Calculated properties

LiCdAs (R-3m) was studied in BEEF-vdW, where its DOS within ~0.2 eV of EF equals 0.027 states/eV per atom. Ba3Y intermetallic (P4/mmm) was studied in TPSS, where its DOS within ~0.2 eV of EF equals 1.398 states/eV per atom. Al5N2P2Sb (R3m) was studied in LDA (remark: doubtful), where its DOS within ~0.2 eV of EF equals 0.213 states/eV per atom. YZrLi2 intermetallic (Fm-3m) (lattice parameters set to YZrZn2 values) was studied in TM, where its DOS within ~0.2 eV of EF equals 1.270 states/eV per atom. Within r2SCAN, La2Ru2GeSi (P4mm) is found to have a DOS within ~0.2 eV of EF of 0.738 states/eV per atom. Within SCAN, MgVGe (magnesium vanadium germanide) (P4/nmm) (under an applied pressure of 4 GPa) is found to have a DOS within ~0.2 eV of EF of 0.514 states/eV per atom. La4Ni2Zn2BC (I4/mmm) was studied in AM05, where its DOS within ~0.2 eV of EF equals 0.754 states/eV per atom. Within mBEEF, BaCaLa2Ir intermetallic (P4/mmm) is found to have a DOS within ~0.2 eV of EF of 0.758 states/eV per atom. Within r²SCAN+rVV10, B4N2AsP (Pm) (under an applied pressure of 1.5 GPa) is found to have a DOS within ~0.2 eV of EF of 0.015 states/eV per atom. Within HSE12s, Au2Ag3 intermetallic (R-3m) (lattice parameters set to Ni2Ag3 values) is found to have a DOS within ~0.2 eV of EF of 0.218 states/eV per atom. Y2ScCu intermetallic (P4mm) was studied in PBEsol, where its DOS within ~0.2 eV of EF equals 1.354 states/eV per atom, its average Fermi velocity equals 2.380 10⁵ m/s, its shear modulus (VRH average) equals 26.39 GPa, its VRH Young's modulus equals 68.40 GPa, its C11 equals 90.93 GPa and its C12 equals 38.33 GPa. Within rSCAN, Ru6GeSi2 (P-6) is found to have a DOS within ~0.2 eV of EF of 0.666 states/eV per atom.